Calculated properties

At the PBEsol level, the (11-20) surface of rhombohedral NiCuAl2 (No. 160) (6.8 Å film) shows an E_vac − EF of 4.26 eV.

At the PBEsol level, a neutral K-site vacancy in monoclinic KTlTe5 (No. 8) (28-atom cell, from the pure elements) shows a formation energy E_f of 2.47 eV.

At the PBEsol level, neutral antisite Ti on the Al sublattice in tetragonal Ti2Pt2Cu2InAl (No. 115) (32-atom cell) shows a DOS within ~0.4 eV of EF of 0.471 states/eV per atom.

At the PET-MAD-S 1.6 (machine-learned potential) level, MgSnP (R-3m) shows a volume per atom of 26.4 Å³ per atom.